Calculated properties

rock-salt calcium selenide (space group No. 225), (001) slab, 8.8 Å thick layer
functional: GGA-PBEsol
mean distance to the nearest neighbour: 2.896 Å
distance between the film's outermost nuclei: 5.950 Å
shortest distance between two atoms: 2.857 Å